Computed values

r2SCAN on HSE06 geometries gives Ti<sub>i</sub> in GaN (charge +1, spin 3/2, about C3v symmetry, nucleus: Ga with 4 N at 1.84 to 2.05 Å and 1 Ti at 2.34 Å, 2.34 Å from the atom with the most spin, mean of 3 alike) (remark: the ground state is unsure) a ⁶⁹Ga quadrupolar coupling constant C<sub>Q</sub> of -56.8 MHz and an atomic spin population (Voronoi partitioning) of 0.058 electrons. r2SCAN on HSE06 geometries predicts that Zn<sub>Ga</sub> in β-Ga<sub>2</sub>O<sub>3</sub> (C2/m, monoclinic) (charge +1, spin 1, on the Ga site with 4 O at a mean 1.84 Å, about Cs symmetry, nucleus: Ga with 4 O at 1.81 to 1.91 Å, 1.91 Å from the atom with the most spin, mean of 2 alike) has a ⁶⁹Ga quadrupolar coupling constant C<sub>Q</sub> of 27.6 MHz and an atomic spin population (Voronoi partitioning) of -0.006 electrons.